DFT results

compound	space group	case	functional	result
Rb2InGe4As7	Cm, monoclinic	-	r²SCAN	calculated density 4.57 g cm⁻³; E_hull (compound itself excluded from the hull) -1 meV per atom; atomization energy per atom 3.12 eV atom⁻¹
LaMg5Zn2	Immm, orthorhombic	-	r²SCAN	heat of formation -0.18 eV atom⁻¹
BaBiO(BO3)	Pnma	(101) surface	r²SCAN	E_vac − E_VBM 5.72 eV
8H-SiC	P63mc, hexagonal	Co on the Si site (Co_Si)	r2SCAN, against HSE06's band edges	donor ionization energy ΔE_D from the conduction band edge 1.30 eV; E_A − E_V 1.79 eV; ionisation energy of the defect's deepest level with respect to the closer band edge 1.30 eV